We ran r2SCAN on BaZr8Te9 [P-6m2] and found that its surface energy of the most stable facet and termination is 0.53 J/m² and its work function Φ for the most stable facet and termination is 4.95 eV.
We ran harmonic phonons (r2SCAN, with PBEsol's Born charges) on GdY2Sc3O6(O2)3 [Cm] and found that its softest optical mode frequency at the Γ point (r2SCAN, negative for an unstable mode) is 139 cm⁻¹, its highest optical phonon frequency at the Gamma point calculated with r2SCAN without LO/TO splitting is 917 cm⁻¹, its lowest cell-doubling phonon frequency (r2SCAN, negative if imaginary) is 87 cm⁻¹, its most negative vibrational frequency with the r2SCAN meta-GGA (0 if all frequencies are real) is 0 cm⁻¹, its highest r2SCAN phonon frequency is 919 cm⁻¹ and its average phonon frequency (r2SCAN) is 362 cm⁻¹.
When Sc2Co3Al9 [C2/c, No. 15] is calculated with r2SCAN, the V/N is 14.7 Å³ per atom.
We ran r2SCAN on Cs2PdSi5Se4S8 [I4/mcm] and found that its crystallographic density D_x is 2.73 g/cm3, its ΔE vs. competing phases is 17 meV per atom and its E_coh is 3.98 eV per atom.